Simulation summary

Measurements on V2TiO5 (berdesinskiite, C2/c) find a density of 4.536 g/cm³ (from X-ray cell). HSE06 gives V₂TiO₅ (#63) an a-axis length of 3.723 Å, a b-axis lattice constant of 9.911 Å, a unit-cell edge length c of 9.830 Å, a density of 4.207 g/cc, an average distance from each atom to its closest neighbor of 1.918 Å and a minimum nearest-neighbour distance of 1.857 Å. r²SCAN predicts that a (110)-oriented Hf₃RuPd₂ surface (#123) (6.8 Å thick) has an average distance from each atom to its closest neighbor of 2.729 Å, an extent of the slab's atomic coordinates along the surface normal of 4.692 Å and a minimum nearest-neighbour distance of 2.650 Å. PBEsol+DMFT gives a (001)-oriented WIrCo₂ surface (#63) (8.3 Å thick) a highest long-lived on-site d-electron moment in the paramagnetic (PM) phase of 0.512 Bohr magnetons, a maximum instantaneous local moment of a d shell of 1.548 Bohr magnetons and a quasiparticle mass enhancement factor m*/mb of 1.649. r2SCAN+rVV10 gives NaMnO₄ (#14) a theoretical max. energy gap near EF of 2.098 eV and a theoretical gap between the highest occupied and lowest unoccupied levels of 2.098 eV.